Calculated properties

PBEsol run on CuAu-ordered Ga2PAs, -3% biaxial strain in the (001) plane (remark: without LO-TO splitting) finished: highest-frequency Γ mode without LO–TO splitting = 360 cm^-1